First-principles data

Task: estimate the PBEsol result for Mg2V2O7 [C2/m] (-0.5% biaxial strain in the (100) plane) (remark: without LO-TO splitting).
Answer: highest-frequency Γ mode without LO–TO splitting 916 1/cm